Simulation summary

Compound; Symmetry; Method; Result
Rb3AuTe2; #167; DFT-PBE; "density 4.11 g/cm³; energy above competing phases -42 meV/atom; cohesive energy 2.59 eV/atom"
YBO3; #155; DFT-r2SCAN; "density 4.11 g/cm³; energy above competing phases 60 meV/atom; cohesive energy 7.08 eV/atom"
La3TlN; #221; DFT-PBE; "density 7.76 g/cm³; energy above competing phases -127 meV/atom; cohesive energy 4.82 eV/atom; states at Fermi level 0.52 per eV per atom"
Nb3Ni8Al5; #221; DFT-PBE; "density 6.93 g/cm³; cohesive energy 5.22 eV/atom; states at Fermi level 0.81 per eV per atom"
Ca2Fe3O3S2; #123; DFT-r2SCAN; "density 4.35 g/cm³; cohesive energy 5.00 eV/atom; states at Fermi level 0.246 per eV per atom"
H3PO; #160; r²SCAN+D4; "density 1.75 g/cm³; energy above competing phases 97 meV/atom"
NaFe2F6; #149; r²SCAN+U; "density 3.53 g/cm³; energy above competing phases 23 meV/atom"
ordered Sc0.5In0.5N; #31; DFT-r2SCAN; "density 5.22 g/cm³; cohesive energy 5.00 eV/atom"
BeV4O8; F-43m; r²SCAN+U; "density 4.40 g/cm³; energy above competing phases 148 meV/atom"
TlLuSe2; #194; r²SCAN+rVV10; "density 8.10 g/cm³; energy above competing phases -73 meV/atom; cohesive energy 4.61 eV/atom"
KPbO(BO3); #11; DFT-r2SCAN; "density 5.21 g/cm³; energy above competing phases 11 meV/atom; cohesive energy 4.85 eV/atom"
Mn2FeReO6; #14; r²SCAN+U; "density 6.90 g/cm³; energy above competing phases 58 meV/atom"
KFeO2; #122; r²SCAN+rVV10; "density 3.45 g/cm³; cohesive energy 4.71 eV/atom"
LiMn2P2; P-4m2; DFT-r2SCAN; "density 3.31 g/cm³; cohesive energy 3.43 eV/atom; states at Fermi level 0.359 per eV per atom"
NbTe4; #124; r²SCAN+rVV10; "density 6.81 g/cm³; energy above competing phases 18 meV/atom; cohesive energy 3.72 eV/atom; states at Fermi level 0.29 per eV per atom"
Mn5Ge2P; #63; DFT-r2SCAN; "density 7.00 g/cm³; energy above competing phases 61 meV/atom; cohesive energy 3.68 eV/atom; states at Fermi level 0.42 per eV per atom"